Simulation summary

Within rev-vdW-DF2//r2SCAN+rVV10, the ligand transfer F* + AlCl2(CH3) → Cl* + AlFCl(CH3), which hands Cl to a top Al atom (originally bonded to 3 O and 3 F) on fluorinated α-Al2O3(0001), with 15.3 F per nm² (1.37 nm² cell) (remark: not checked against measurements; a surface atom is also pulled from its site) is found to have a reaction energy (from the separated reactants to the adsorbed products, before desorption) of 0.69 eV.
Within r2SCAN+rVV10, the etch step (*O)2SiF2 + ClF3(g) → (*O)SiF3 + *OClF2 (ClF3 breaking the Si-O back bond; once the site has reacted with 1 HF) on a-SiO2 with a surface fluorine concentration of 4.1 at./nm² (at the Si atom initially bonded to two F (1.56, 1.57 Å) and two O (1.60, 1.60 Å), 1.60 Å bond cleaved, 1.45 nm² surface cell) (remark: one patch of a glass that a learned potential made; one site of one small amorphous model; the surface is metastable, as it has a lower form) is found to have a Si-F distance at the transition state (a bond that the reaction forms) of 1.66 Å, a O-Cl distance at the transition state (a bond that the reaction forms) of 2.05 Å, a F-Cl distance at the transition state (a bond that the reaction breaks) of 2.22 Å and a Si-O distance at the transition state (a bond that the reaction breaks) of 1.92 Å.
Within binary-encounter-Bethe (BEB) theory on G0W0 levels//ωB97X-D3(BJ), gaseous Ru(allyl)(CO)3 (name: (allyl)tricarbonylruthenium) (remark: not checked against measurements) is found to have a total electron-impact ionization cross section at 8 eV of 0.0693 Å², a total electron-impact ionization cross section at 10 eV of 0.574 Å², a total electron-impact ionization cross section at 12 eV of 1.70 Å², a total electron-impact ionization cross section at 15 eV of 3.58 Å², a total electron-impact ionization cross section at 20 eV of 8.12 Å² and a total electron-impact ionization cross section at 30 eV of 15.3 Å².
A free-standing (11-20) slab, 0.2 nm thick, of Ni2Al3 (space group P-3m1) (number of atomic layers N = 1) was studied in PBEsol on rescaled r2SCAN geometries (remark: this method missed its lab check on elements' work functions), where its work function equals 4.64 eV.
Within r2SCAN ΔSCF on r2SCAN+rVV10 geometries, an N atom (bonded to 2 C and Si) of intact adsorbed SiMe2(NMe2)2 on bare In0.5Ga0.5As (110) substrate (adsorption density 0.69 nm⁻²) (remark: not checked against measurements; the alloy is an ordered stand-in) is found to have a core-level N 1s binding-energy shift (relative to N bonded to 2 C and Si in gaseous SiMe2(NMe2)2) of 0.03 eV, an initial-state part of the N 1s shift (relative to N bonded to 2 C and Si in gaseous SiMe2(NMe2)2) of 1.32 eV and a final-state (screening) part of the N 1s shift (relative to N bonded to 2 C and Si in gaseous SiMe2(NMe2)2) of -1.29 eV.
Within r2SCAN with HSE06 band edges, Sc on Y's site in YAG (Y3Al5O12) (space group Ia-3d) (remark: the carriers may be the host's own; a charge may not be stable) is found to have a lowest stable charge of -1 e.
Within HISS, a Si dangling bond (backed by two Si and one Ge, a model of the Pb1 centre) near the interface of SiO2 on Si0.5Ge0.5(001) with the in-plane lattice parameter of the Si0.5Ge0.5 fixed to that of Si (1.0 Å into the Si0.5Ge0.5 from interface 1, total charge -1, reaction: Si-H + H in a bond of the channel → bare Si + H2) (remark: one path at one site in one model; the bonds that change differ from those named; the same calculation in HSE06 missed its lab check) is found to have an energy of the initial state relative to the neutral dangling bond alone, H2 in the gas and an electron at the conduction edge of Si0.5Ge0.5 of -0.21 eV and an energy of the transition state relative to the neutral dangling bond alone, H2 in the gas and an electron at the conduction edge of Si0.5Ge0.5 of 1.24 eV.
H_i–Mg_Ti in tetragonal strontium titanium trioxide (space group I4/mcm) (charge -1, atom: Sr with 1 H at 2.43 Å and 12 O at 2.57 to 3.00 Å, 2.4 Å from the defect) was studied in r2SCAN ΔSCF (remark: such values missed their lab check, which had only other elements), where its core-level Sr 3d binding-energy shift (relative to the perfect crystal) equals -0.03 eV, its initial-state part of the Sr 3d shift (relative to the perfect crystal) equals 0.01 eV and its final-state (screening) part of the Sr 3d shift (relative to the perfect crystal) equals -0.04 eV.
Within RPBE//r2SCAN+rVV10, diamond(100)-(2×1), with one H on each dimer atom, after replacing 7.9 H per nm² by Br (A = 1.01 nm² per surface cell) (remark: r2SCAN+rVV10 missed its lab check on level shifts) is found to have a shift of the vacuum level from the unmodified surface (against the potential deep in the slab) of 1.94 eV.
Within harmonic transition-state theory on r2SCAN+rVV10//rev-vdW-DF2, the reaction Ti(CH3)Cl3* → TiCl3* + CH3* on Al-terminated Al3Ti(110) precovered with 7.1 CH3 per nm² (1.4 nm² cell) (remark: the same calculation in rev-vdW-DF2 missed its lab check on clean surfaces' barriers; the layer has a lower arrangement that the search missed; the saddle has no imaginary mode on a rigid slab; the program warned about an electronic state; the search may have missed a lower arrangement of the layer; the layer is metastable; a lower path may have been missed; may be too fast, as any rise to the separated fragments isn't counted) is found to have a log10 of the reaction probability per collision from the gas (300 °C, if the layer doesn't block it) of -12.1.
Within r2SCAN, a free-standing (100) slab, 0.5 nm thick, of AuAl2 (gold dialuminide) (space group Fm-3m) (3-layer slab, Al-terminated on both sides) (remark: this method missed its lab check on elements' work functions) is found to have a work function of 4.30 eV.
Within r2SCAN on HSE06 geometries, Cu_i–Ca_Hf in monoclinic hafnium(IV) oxide (charge +2, spin 1/2, about C1 symmetry, nucleus: Hf with 7 O at 2.07 to 2.18 Å, 2.07 Å from the atom with the most spin) (remark: the isotropic part lacks core polarization) is found to have an isotropic ¹⁷⁷Hf hyperfine coupling a of -20.6 MHz and an axial ¹⁷⁷Hf hyperfine coupling b (A∥ = a + 2b) of 0.79 MHz.
the Ge(GeH3)2(OH)-GeH3 germanium cluster model with its Ge-Ge bond oxidized by peroxyacetic acid and HF in aqueous solution (nonconcerted oxidation, 3 additional explicit H₂O, 1 M preformed etchant complex) was studied in r2SCAN-D4/SMD//B3LYP-D4 (remark: this method missed its lab check), where its Gibbs energy of the reactant complex relative to the separated reactants (25 °C) equals 10.2 kJ/mol, its Gibbs energy of the intermediate relative to the separated reactants (adduct, 25 °C) equals 24.0 kJ/mol, its Gibbs energy of the second transition state relative to the separated reactants (2 Ge-O bonds form, Ge-Ge breaks and O-O breaks, 25 °C) equals 62.8 kJ/mol and its Gibbs energy of the product complex relative to the separated reactants (25 °C) equals -352.2 kJ/mol.
Within HSE06, HfO2 in the polar orthorhombic Pca2_1 structure with Mg replacing 3.12% of the cations and O vacancies on 1.56% (compensating) and 1.56% (uncompensated) of the O sites (cell and ions relaxed to zero stress, single Hf31MgO62 SQS cell) (remark: not checked against measurements) is found to have a lattice constant a of 5.233 Å, a lattice constant b of 5.028 Å and a lattice constant c of 5.065 Å.
Within RPBE//rev-vdW-DF2, the surface dissociation step SiF3* + * → SiF2* + F* on Co/Si-terminated CoSi2(110) (remark: not checked against measurements) is found to have a reaction energy (each species adsorbed separately) of 0.44 eV.
Within DD-RSH-CAM, the Zn_i defect in Ga7AlAs8 (space group F-43m) (chemically ordered alloy) is found to have a distance from the Zn atom to its nearest neighbour, As (charge +2) of 2.51 Å, a distance from the Zn atom to its nearest neighbour, Ga (charge +1) of 2.60 Å and a distance from the Zn atom to its nearest neighbour, Al (charge 0) of 2.57 Å.